First-principles data

HF adsorbed on 4H-SiC(000-1) with monolayer H termination of the top C atoms, adsorbed as the whole molecule, 1.02 per square nanometre / r2SCAN+rVV10 (remark: not checked against measurements) / adsorption energy, defined as E(adsorbate/surface) − E(surface) − E(free adsorbate) -0.20 eV
Zr(NEtMe)4 adsorbed on bare cubic TaN(100), distorted, adsorbed as the whole molecule, 0.65 per square nanometre / vdW-DF2 (remark: the same calculation in r2SCAN+rVV10 missed its lab check; the clean slab has a lower form in this method; the thin slab distorts; the surface is metastable, as it has a lower form) / adsorption energy, defined as E(adsorbate/surface) − E(surface) − E(free adsorbate) -2.24 eV
N2H4 adsorbed on Si(111), with one CH3 on each top Si atom, coverage 0.87 per nm², intact / RPBE-D3//r2SCAN+rVV10 (remark: not checked against measurements) / adsorption energy, defined as E(adsorbate/surface) − E(surface) − E(free adsorbate) -0.20 eV
surface-bound HF on PtSi (011) in the b < a < c axis setting, Si-terminated / RPBE//rev-vdW-DF2 (remark: the same calculation in rev-vdW-DF2 missed its lab check) / energy of adsorption (negative = exothermic) -0.05 eV
AsH3 adsorbed at the bare (100) facet of MgO, adsorbed as the whole molecule, 0.71 per square nanometre / RPBE-D3//r2SCAN+rVV10 (remark: not checked against measurements) / adsorption energy, defined as E(adsorbate/surface) − E(surface) − E(free adsorbate) -0.40 eV
MeSH adsorbed on Mo(110), with half a layer of O in threefold hollows (2×1), adsorbed as the whole molecule, 0.89 per square nanometre / r2SCAN+rVV10 (remark: not checked against measurements; at best metastable, as a reacted form is lower in r2SCAN+rVV10) / adsorption energy, defined as E(adsorbate/surface) − E(surface) − E(free adsorbate) -1.17 eV
IrCp(CO)2 adsorbed on Ir(211) / RPBE//rev-vdW-DF2 (remark: the same calculation in rev-vdW-DF2 missed its lab check; a pose with a barely broken bond is lower; some starts fell apart, so it may be short-lived) / energy of adsorption (negative = exothermic) -2.63 eV / formation energy w.r.t. Ir(s) + CH4(g) + H2O(g) + H2(g) 8.07 eV
Ru(Me-amd)2(CO)2 adsorbed on Ru(10-15) precovered with 5.9 CO per nm², 1.69 nm² cell, Me-amd: N,N'-dimethylacetamidinate / rev-vdW-DF2 (remark: this method missed its lab check on clean surfaces) / energy of adsorption (negative = exothermic) -5.19 eV
aniline adsorbed on Si0.5Ge0.5(100)-(2×1), with one H on each dimer atom, coverage 0.82 per nm², intact / rev-vdW-DF2//r2SCAN+rVV10 (remark: not checked against measurements; one random arrangement of the alloy) / adsorption energy, defined as E(adsorbate/surface) − E(surface) − E(free adsorbate) -0.39 eV
GeMe4 adsorbed on hydroxylated α-Al2O3(0001), with 15.3 bridging OH per nm², adsorbed as the whole molecule, 0.73 per square nanometre / r2SCAN+rVV10 (remark: not checked against measurements) / adsorption energy, defined as E(adsorbate/surface) − E(surface) − E(free adsorbate) -0.45 eV
CF2 adsorbed on silanol-terminated α-cristobalite SiO2(101), 4.9 single (non-geminal) silanols per nm², adsorbed as the whole molecule, 0.61 per square nanometre / r2SCAN+rVV10 (remark: this method missed its lab check; at best metastable, as a reacted form is lower in r2SCAN+rVV10) / adsorption energy, defined as E(adsorbate/surface) − E(surface) − E(free adsorbate) -0.41 eV
AlMe3 adsorbed on GaN(0001), with three F for every four top Ga atoms, adsorbed as the whole molecule, 0.95 per square nanometre / ωB97M-V//r2SCAN+rVV10 (remark: not checked against measurements; the slab has an unscreened polarization field; counts from the monomer, though the vapour can be largely dimers; at best metastable, as a reacted form is lower in r2SCAN+rVV10; a bond of the surface opens) / adsorption energy, defined as E(adsorbate/surface) − E(surface) − E(free adsorbate) -3.40 eV
SiH(NMe2)3 adsorbed on Ge(100)-(2×1), with one Cl on each dimer atom, adsorbed as the whole molecule, 0.78 per square nanometre / rev-vdW-DF2//r2SCAN+rVV10 (remark: not checked against measurements; the gap nearly closes, so it's sensitive to the cell and method) / adsorption energy, defined as E(adsorbate/surface) − E(surface) − E(free adsorbate) -0.49 eV
adsorbed cyclic C(CH2CH3)(SiH3)CHCHCHCH on the CoSi2(110) surface exposing both Co and Si / RPBE//rev-vdW-DF2 (remark: the same calculation in rev-vdW-DF2 missed its lab check) / energy of adsorption (negative = exothermic) -0.16 eV / formation energy (gas-phase references: CH4, SiH4, H2) 8.16 eV
HCHO(ads) on Si-terminated MoSi2(112), tetragonal phase / optB88-vdW//rev-vdW-DF2 (remark: the same calculation in rev-vdW-DF2 missed its lab check) / energy of adsorption (negative = exothermic) -1.82 eV / formation energy (gas-phase references: CH4, H2O, H2) 0.44 eV
Al(CH2CHCH2)Cl2 adsorbate on the Al/Rh-terminated RhAl(110) facet / RPBE//rev-vdW-DF2 (remark: the same calculation in rev-vdW-DF2 missed its lab check) / energy of adsorption (negative = exothermic) -1.09 eV / formation energy w.r.t. Al(s) + CH4(g) + HCl(g) + H2(g) 0.56 eV